Calculated properties

trigonal Se in P3221, No. 154, Sb_Se defect, +1.6% biaxial strain in the (0001) plane, 1/27 doping; HSE; largest local magnetic moment (spin contribution): 0.036 Bohr magnetons
orthorhombic VOCl in Pmmn, No. 59, Se_Cl defect, 25% Se-doped, under +1.5% (001) epitaxial strain; r2SCAN+D3(BJ) (remark: doubtful: the result may have an error that comes from the set-up or the analysis); largest local magnetic moment (spin contribution): 1.391 Bohr magnetons
CoNi3O6 in R3; HSE; largest local magnetic moment (spin contribution): 1.494 Bohr magnetons
rhombohedral TiBiRu2O6 (titanium bismuth ruthenium oxide) in R3, No. 146; GGA-PBE; largest local magnetic moment (spin contribution): 0.498 Bohr magnetons
cubic Sr2MgReO6 (strontium magnesium rhenium oxide) in Fm-3m, No. 225; HSEsol; largest local magnetic moment (spin contribution): 0.486 Bohr magnetons
trigonal EuZn2PAs(11-20) in P3m1, No. 156, thickness t = 4.1 Å; GGA-PBEsol; largest local magnetic moment (spin contribution): 6.619 Bohr magnetons
VTaO4 in Cmmm, (100) surface, 9.8 Å film; GGA-PBEsol (remark: doubtful); largest local magnetic moment (spin contribution): 2.095 Bohr magnetons
triclinic Gd4Lu3ScO12 (gadolinium lutetium scandium oxide) in P-1, No. 2; GGA-PBE; largest local magnetic moment (spin contribution): 6.782 Bohr magnetons; enthalpy of mixing ΔH_mix from the Pnma end members GdScO3 and GdLuO3: 4.731 meV per atom
A-type Gd2O3; r2SCAN+D3(BJ)-ATM; largest local magnetic moment (spin contribution): 6.828 Bohr magnetons
monoclinic Hf2TiVO8 (hafnium titanium vanadium oxide) in P2/m, No. 10; r²SCAN; largest local magnetic moment (spin contribution): 0.823 Bohr magnetons
TiSiC2 in P3m1, Ta substituting for Ti (site 1 of 2), 1 in 8; GGA-PBE; largest local magnetic moment (spin contribution): 0.116 Bohr magnetons
double perovskite Ba2LiOsO6; GGA-PBEsol; largest local magnetic moment (spin contribution): 0.000 Bohr magnetons
rhombohedral RbGdSe2 (rubidium gadolinium selenide) in R-3m, No. 166, (11-20) surface plane, thickness t = 6.3 Å; GGA-PBEsol; largest local magnetic moment (spin contribution): 6.770 Bohr magnetons
orthorhombic NiAl2O4 (nickel aluminum oxide) in Fddd, No. 70; rev-vdW-DF2; largest local magnetic moment (spin contribution): 1.559 Bohr magnetons
wolframite-type MnMoO4 in P2/c, (001) surface, 7.5 Å film; LDA+U (remark: not the ground state); largest local magnetic moment (spin contribution): 4.562 Bohr magnetons
monoclinic ordered Ge0.5Si2.5N4 in Pm, No. 6, neutral V_Si defect (site 4 of 5), 28-atom host supercell; GGA-PBE (remark: doubtful); largest local magnetic moment (spin contribution): 0.335 Bohr magnetons